Compound & Symmetry & Case & Method & Remark & Result \\
\hline
orthorhombic CoNaO₂ & Pmmn & +2% uniaxial strain along [001] & PBEsol & - & total magnetic moment per atom 0.50 μB per atom \\
tetragonal ordered NaMnP₀.₅As₀.₅ & P4mm & - & MACE-MPA-0 (machine-learned potential) & doubtful: it relaxed to a cell whose proportions differ from the given one's by over 8% & cell volume per atom 18.1 Å³/atom \\
trigonal Cu₂MgS₂Se & P3m1 & - & optB88-vdW & doubtful: it includes the strain energy of another functional's geometry & enthalpy of formation -0.56 eV atom⁻¹ \\
TaNbC2 & R-3m & - & PBE & - & lattice parameter a 3.168 angstrom; lattice constant c 15.54 angstrom; calculated density 10.99 g/cm³; average nearest-neighbor distance ⟨dNN⟩ 2.236 angstrom; minimum first-shell coordination distance d_min of Ta 2.231 angstrom; longest center-to-vertex distance in the Ta coordination polyhedron 2.231 angstrom \\